First-principles data

With r²SCAN + T-matrix and Boltzmann transport, we obtain for Se replacing C in zinc-blende silicon carbide (charge +1, 1 unpaired electron, no free-carrier scattering, 1e20 defects/cm³) (remark: this method missed its lab check on dopants that give free carriers; the defect's scattering is probably a little low; leaves out scattering by the defect's spin or reorientation; may not be converged in the phonon mesh; sensitive to a small gap between the defect's levels) a phonon heat conductivity at a temperature of 200 K of 306 W/mK, a phonon heat conductivity at a temperature of 400 K of 173 W/mK and a phonon heat conductivity at a temperature of 600 K of 124 W/mK.